Calculations on amorphous Zn71W18In11 oxide with r²SCAN (remark: a learned potential made the glass) yield a static k value of 14.3.

Calculations on a-Al0.7La0.3O1.5 with r²SCAN (remark: a learned potential made the glass) yield a static k value of 14.2.

With r²SCAN, we obtain for a-Zn0.69W0.2In0.11O1.455 (remark: a learned potential made the glass) a static k value of 14.2.

With r²SCAN, we obtain for amorphous hafnium silicon aluminum oxynitride (Si/(Hf+Si+Al) = 0.2, Al/(Hf+Si+Al) = 0.09, N/(N+O) = 0.5) (remark: a learned potential made the glass) a static k value of 21.5.

With r²SCAN, we obtain for a-Si0.5Ti0.19Y0.17La0.14O1.845 (remark: a learned potential made the glass) a static k value of 12.0.

With r²SCAN, we obtain for a-Si-H-N-C (20 at.% H, 7 at.% N and 6 at.% C, balance Si, 2.205 g/cm3) (remark: a learned potential made the glass) a static k value of 13.3.

With r²SCAN, we obtain for amorphous Zr50W29Hf12Te9 oxide (remark: a learned potential made the glass) a static k value of 14.5.

With r²SCAN, we obtain for amorphous silicon oxynitride (N/(N+O) = 0.38) (remark: a learned potential made the glass) a static k value of 5.99.

With r²SCAN, we obtain for a-Ge0.1Sb0.25Se0.55S0.1 (remark: a learned potential made the glass) a static k value of 18.4.

Calculations on amorphous hafnium scandium aluminum oxynitride (Sc/(Hf+Sc+Al) = 0.28, Al/(Hf+Sc+Al) = 0.05, N/(N+O) = 0.5) with r²SCAN (remark: a learned potential made the glass) yield a static k value of 23.7.

With r²SCAN, we obtain for a-Ti0.55Hf0.27Al0.18O1.91 (remark: a learned potential made the glass) a static k value of 21.0.

With r²SCAN, we obtain for amorphous H44C36O10Si10 at 2.088 g/cm³ (remark: a learned potential made the glass) a static k value of 4.60.

With r²SCAN, we obtain for a-Ta0.86Ba0.14O2.29 (remark: a learned potential made the glass) a static k value of 19.3.

With r²SCAN, we obtain for amorphous silicon aluminum oxynitride (Al/(Si+Al) = 0.05, N/(N+O) = 0.72) (remark: a learned potential made the glass) a static k value of 7.29.

With r²SCAN, we obtain for amorphous Si62La17Ti16Y5 oxide (remark: a learned potential made the glass) a static k value of 9.97.

Calculations on amorphous Ta95Si5 oxide with r²SCAN (remark: a learned potential made the glass) yield a static k value of 16.5.